Calculated properties

an independent-particle absorption spectrum with spin-orbit coupling (r2SCAN, with HSE06's shift) predicts that RbLi2Bi2SbTe3Se3 in C2/m (gap: HSE06, wavelength: 500, thickness: 500) has a computed SOC-included offset of the absorption edge above E_g of 0.27 eV, a refractive index at 500 nm including spin-orbit coupling of 3.99 and a Δn (500 nm, with SOC) of 0.132.